Compound	Symmetry	System	Theory	Remark	Result	measured
hexagonal CaS (calcium sulfide)	P6_3/mmc, No. 194	-	PBEsol	-	hole effective mass (harmonic mean over directions) 0.490 m_e	-
trigonal PtSnS4	P3m1, No. 156	(0001) plane strained biaxially by -1%	r²SCAN+rVV10	-	hole effective mass (harmonic mean over directions) 1.443 m_e; total energy per atom referenced to zero strain 2.726 meV/atom; direction-averaged in-plane stress σip (positive for tension) -2.032 GPa	-
orthorhombic SbNS2Cl6	Immm, No. 71	-	rev-vdW-DF2	-	hole effective mass (harmonic mean over directions) 1.276 m_e	-
chrysene (C18H12)	-	-	LDA	-	hole effective mass (harmonic mean over directions) 1.999 m_e	-
Rb3TaTe4	I-43m	-	MS1	-	hole effective mass (harmonic mean over directions) 0.948 m_e	-
tetragonal Ga2S3 (gallium(III) sulfide)	I4_1md, No. 109	+1% uniaxial deformation along [001]	mBJ	-	hole effective mass (harmonic mean over directions) 0.935 m_e	-
trigonal NiPt2Ti3Si3	P3m1, No. 156	+1% uniaxial deformation along [11-20]	r2SCAN	-	hole effective mass (harmonic mean over directions) 1.745 m_e; total energy per atom referenced to zero strain 1.004 meV/atom; axial stress under uniaxial loading (tensile positive) 2.172 GPa	-
PbI2 (lead iodide)	-	isolated sheet, +0.5% equibiaxial in-plane strain	r2SCAN	-	hole effective mass (harmonic mean over directions) 1.317 m_e; total energy per atom referenced to zero strain 0.163 meV/atom; mean in-plane 2D stress (positive = tensile) 0.098 N/m	-
rhombohedral Ge2S3H2	R-3, No. 148	(0001) plane strained biaxially by -0.75%	r²SCAN+D3(BJ)	doubtful: two programs disagree under rev-vdW-DF2	hole effective mass (harmonic mean over directions) 6.087 m_e	-
trigonal NaKCsSb	P-3m1, No. 164	-	r2SCAN	-	hole effective mass (harmonic mean over directions) 0.878 m_e; isotropic shear modulus μ (Hill approximation) 8.74 GPa; isotropic Young's modulus in the Voigt–Reuss–Hill (VRH) scheme 21.57 GPa; c11 28.73 GPa; c12 9.05 GPa	-
trigonal CrNa3Br6	P-31c, No. 163	-	r2SCAN	doubtful	hole effective mass (harmonic mean over directions) 3.956 m_e	-
orthorhombic CO2 (carbon dioxide)	Pnma, No. 62	under 0.5 GPa	rev-vdW-DF2	-	hole effective mass (harmonic mean over directions) 3.690 m_e	-
GeSi5	P-3m1	+2% uniaxial strain along [0001], other dimensions held	LDA	doubtful: the gap is so narrow that the bands may be inverted	hole effective mass (harmonic mean over directions) 0.175 m_e	-
rhombohedral Sc4Sr3O9	R3, No. 146	constrained to the Sr3Lu4O9 lattice	PBEsol	doubtful	hole effective mass (harmonic mean over directions) 2.142 m_e	-
rhombohedral Ba2AsBr	R-3m, No. 166	-	PBEsol	doubtful	hole effective mass (harmonic mean over directions) 1.133 m_e	-
CsAsCl6	F-43m	-	PBEsol	doubtful	hole effective mass (harmonic mean over directions) 2.343 m_e	-
rhombohedral CdIn2S4 (cadmium indium sulfide)	R-3m, No. 166	constrained to the CdBi2S4 lattice	r²SCAN+D3(BJ)	doubtful	hole effective mass (harmonic mean over directions) 1.196 m_e	unstrained CdIn2S4 (Fd-3m): hole mass = 0.3 m_e
tetragonal SrO2 (strontium peroxide)	I4/mmm, No. 139	under 12 GPa	MVS	doubtful	hole effective mass (harmonic mean over directions) 2.184 m_e	-
C13H6S12	P-1	-	rVV10	-	hole effective mass (harmonic mean over directions) 1.158 m_e	-
monoclinic AlAgSiS4	C2, No. 5	-	r2SCAN	-	hole effective mass (harmonic mean over directions) 1.254 m_e	-
monoclinic ordered Mg2Sn0.25Si0.75O4	Pm, No. 6	-	r2SCAN	-	hole effective mass (harmonic mean over directions) 2.194 m_e; median of the optical transition energies 12.38 eV	-
orthorhombic Sr2Ta2O7 (strontium pyrotantalate)	Cmc2_1, No. 36	uniaxial strain ∥ [010]: +1.5%, transverse dimensions constant	PBEsol	doubtful	hole effective mass (harmonic mean over directions) 1.844 m_e	-
InAlPAs	P3m1	-1.5% uniaxial strain along [1-100]	MGGAC	-	hole effective mass (harmonic mean over directions) 0.329 m_e	-
monoclinic Zr2HfS3Se3	Cm, No. 8	(001) plane strained biaxially by +1.6%	r²SCAN+D3(BJ)	-	hole effective mass (harmonic mean over directions) 0.735 m_e; total energy per atom referenced to zero strain 5.645 meV/atom; direction-averaged in-plane stress σip (positive for tension) 2.365 GPa	-
tetragonal CuPS3	P4_2/mnm, No. 136	under 2 GPa	GAM	-	hole effective mass (harmonic mean over directions) 1.522 m_e	-
orthorhombic BrF5 (bromine pentafluoride)	Cmc2_1, No. 36	-	HSE06+D3	doubtful: two programs disagree under rev-vdW-DF2	hole effective mass (harmonic mean over directions) 2.481 m_e	-
trigonal Zn2SnPbTe4	P3m1, No. 156	-	PBEsol	doubtful: the gap is so narrow that the bands may be inverted	hole effective mass (harmonic mean over directions) 0.363 m_e	-
monoclinic In8Al2P8BiSb	Pm, No. 6	-	r2SCAN	doubtful: the gap is so narrow that the bands may be inverted	hole effective mass (harmonic mean over directions) 0.162 m_e	-
Li2HgGeS3Se	Cm	-	PBEsol	doubtful	hole effective mass (harmonic mean over directions) 1.149 m_e	-
triclinic CH2N4	P1, No. 1	-	GAM	doubtful	hole effective mass (harmonic mean over directions) 2.362 m_e	-
tetragonal PbTa2O6 (lead metatantalate)	P4/mmm, No. 123	-	revTPSS	doubtful	hole effective mass (harmonic mean over directions) 1.052 m_e	-
Pb2TiSnO6	Fm-3m	-	mBJ	-	hole effective mass (harmonic mean over directions) 0.661 m_e	-